{"compound": "orthorhombic Ga₂Y₇Te₂", "space_group": "Imm2, no. 44", "method": "r2SCAN", "d_NN(Y–Ga) [angstrom]": 2.94, "d_NN(Y–Te) [angstrom]": 3.10}
{"compound": "tetragonal In₂Mg₄Ca", "space_group": "P4₂/mnm, no. 136", "method": "r2SCAN", "d_NN(Mg–In) [angstrom]": 2.92, "d_NN(Ca–In) [angstrom]": 3.48}